[PBEsol] hexagonal LaSeF (P6₃mc): compression modulus = 65 GPa
[PBEsol] trigonal AlInN₂ (P3m1): compression modulus = 162 GPa
[PBEsol] Sc2Ni5RhB4 (Cmmm): compression modulus = 224 GPa
[PBEsol] tetragonal In₅PAs₄ (I4̄): compression modulus = 58 GPa
[HSE06] cubic Re₄ZrHf (F4̄3m): compression modulus = 278 GPa
[SevenNet-0 (machine-learned potential)] cubic CdMg₃O₄ (P4̄3m): compression modulus = 109 GPa
[MACE-MPA-0+D3(BJ) (machine-learned potential)] LuSbCl6 (C2): compression modulus = 11 GPa
[PET-MAD-S 1.6 (machine-learned potential)] rhombohedral Sn₄SSe₂Te (R3m): compression modulus = 29 GPa
[PBEsol] monoclinic AlLaSeS (Pm): compression modulus = 62 GPa
[PBEsol] MgBePH (P3m1): compression modulus = 73 GPa
[PBEsol] monoclinic Ge₄Sn₂SiC (Pm): compression modulus = 69 GPa
[PET-MAD-S 1.6 (machine-learned potential)] NaLiCdSiS2Se2 (P1): compression modulus = 37 GPa